Simulation summary

crystal	space group	method	result
GaAlF6	Imma	DFT-r2SCAN	energy of formation -3.37 eV per atom
LiInSe2	R-3m	r²SCAN+rVV10	lowest optical vibration 85 cm⁻¹; highest vibration at Γ, with the longitudinal shift 332 cm⁻¹